{"formula": "GaAlSbAs", "sg": "#25", "xc": "r²SCAN", "strong-absorption edge at α = 10 × 10⁴ cm⁻¹ [eV]": 1.981, "reflectance at 589 nm [%]": 37.17, "index of refraction n for 589 nm light": 4.023, "589 nm extinction coefficient": 0.618, "index of refraction n for 193 nm light": 1.058, "193 nm extinction coefficient": 2.533}
{"formula": "Ga4P3Bi", "sg": "#121", "xc": "r²SCAN", "strong-absorption edge at α = 10 × 10⁴ cm⁻¹ [eV]": 1.996, "reflectance at 589 nm [%]": 40.34, "index of refraction n for 589 nm light": 4.364, "589 nm extinction coefficient": 0.697, "index of refraction n for 193 nm light": 1.392, "193 nm extinction coefficient": 2.662}
{"formula": "ZnCN2", "sg": "#166", "xc": "HSE06", "strong-absorption edge at α = 10 × 10⁴ cm⁻¹ [eV]": 5.422, "reflectance at 589 nm [%]": 13.16, "index of refraction n for 589 nm light": 2.138, "589 nm extinction coefficient": 0.000, "index of refraction n for 193 nm light": 2.490, "193 nm extinction coefficient": 1.619}
{"formula": "SiC2N4", "sg": "#224", "xc": "HSE06", "strong-absorption edge at α = 10 × 10⁴ cm⁻¹ [eV]": 5.767, "reflectance at 589 nm [%]": 5.372, "index of refraction n for 589 nm light": 1.603, "589 nm extinction coefficient": 0.000, "index of refraction n for 193 nm light": 2.398, "193 nm extinction coefficient": 1.323}
{"formula": "Sc2PbZrO6", "sg": "#146", "xc": "QSGW", "strong-absorption edge at α = 10 × 10⁴ cm⁻¹ [eV]": 5.728, "reflectance at 589 nm [%]": 12.97, "index of refraction n for 589 nm light": 2.126, "589 nm extinction coefficient": 0.000, "index of refraction n for 193 nm light": 2.667, "193 nm extinction coefficient": 0.282}
{"formula": "Na4TaNb3N8", "sg": "P-4", "xc": "r²SCAN", "strong-absorption edge at α = 10 × 10⁴ cm⁻¹ [eV]": 3.137, "reflectance at 589 nm [%]": 21.22, "index of refraction n for 589 nm light": 2.708, "589 nm extinction coefficient": 0.000, "index of refraction n for 193 nm light": 2.226, "193 nm extinction coefficient": 1.629}
{"formula": "zinc-blende BN", "case": "[110]–[001] shear strain: +1.2%", "experiment": "unstrained BN (cubic (zincblende), F-43m): refractive index = 2.117 (at 589 nm, 300 K)", "xc": "r²SCAN", "strong-absorption edge at α = 10 × 10⁴ cm⁻¹ [eV]": 9.513, "reflectance at 589 nm [%]": 12.74, "index of refraction n for 589 nm light": 2.110, "589 nm extinction coefficient": 0.000, "index of refraction n for 193 nm light": 2.335, "193 nm extinction coefficient": 0.000}
{"formula": "BaSiO3", "sg": "P212121", "case": "+2.4% biaxial strain in the (001) plane, other dimensions held", "experiment": "unstrained BaSiO3 (P212121): refractive index = 1.67", "xc": "HSE06", "strong-absorption edge at α = 10 × 10⁴ cm⁻¹ [eV]": 7.320, "reflectance at 589 nm [%]": 6.064, "index of refraction n for 589 nm light": 1.653, "589 nm extinction coefficient": 0.000, "index of refraction n for 193 nm light": 1.896, "193 nm extinction coefficient": 0.008}
{"formula": "Ag4C4N4Te3S", "sg": "Pm", "xc": "HSE06", "strong-absorption edge at α = 10 × 10⁴ cm⁻¹ [eV]": 3.457, "reflectance at 589 nm [%]": 14.66, "index of refraction n for 589 nm light": 2.241, "index of refraction n for 193 nm light": 1.620, "193 nm extinction coefficient": 1.395}
{"formula": "beta-GaSe", "sg": "#194", "case": "-1% uniaxial deformation along [0001]", "experiment": "unstrained GaSe (phase not stated): refractive index = 3 (at 514 nm, coarsely rounded value)", "xc": "rev-vdW-DF2", "strong-absorption edge at α = 10 × 10⁴ cm⁻¹ [eV]": 2.614, "reflectance at 589 nm [%]": 30.66, "index of refraction n for 589 nm light": 3.472, "589 nm extinction coefficient": 0.173, "index of refraction n for 193 nm light": 2.117, "193 nm extinction coefficient": 2.518}
{"formula": "orthorhombic CdTiO3", "sg": "#62", "case": "-0.8% uniaxial deformation along [001]", "xc": "EV93", "strong-absorption edge at α = 10 × 10⁴ cm⁻¹ [eV]": 2.747, "reflectance at 589 nm [%]": 23.89, "index of refraction n for 589 nm light": 2.913, "589 nm extinction coefficient": 0.000, "index of refraction n for 193 nm light": 1.878, "193 nm extinction coefficient": 1.343}
{"formula": "KRbU2O6", "sg": "#225", "xc": "sX-LDA", "remark": "doubtful: the result may have an error that comes from the set-up or the analysis", "strong-absorption edge at α = 10 × 10⁴ cm⁻¹ [eV]": 6.254, "reflectance at 589 nm [%]": 11.09, "index of refraction n for 589 nm light": 1.998, "589 nm extinction coefficient": 0.000, "index of refraction n for 193 nm light": 2.820, "193 nm extinction coefficient": 0.395}